DFT results

We ran LAK on r2SCAN geometries on an O atom (bonded to 4 Zn; 3.09 Å from the defect) at interstitial H (charge -1; as H on metal; nearest metals Zn at 1.6 Å, Zn at 1.7 Å, Zn at 2.2 Å, Zn at 2.8 Å and Zn at 3.2 Å) in amorphous Ga-Zn oxide (Ga:Zn = 1:5) (remark: such values missed their lab check; a learned potential made the glass; usually not the lowest form at this charge; includes a lasting rearrangement of the glass; the sign means little, as η is near 1) and found that its ¹⁷O QCC (C_Q) is 2.48 MHz.
We ran r²SCAN on an O atom (bonded to 2 In, 1 Ga and 1 Zn; 2.96 Å from the defect) at an O vacancy holding two H (charge +2; as one H on metal and a hydroxyl; the missing O was bonded to 3 In; nearest metals In at 2.0 Å, In at 2.1 Å, In at 2.3 Å, Zn at 3.1 Å and In at 3.2 Å) in amorphous InGaZnO4 (a-InGaZnO4) (remark: such values missed their lab check; a learned potential made the glass; the sign means little, as η is near 1) and found that its ¹⁷O QCC (C_Q) is -1.57 MHz and its electric-field-gradient (EFG) asymmetry η is 0.95.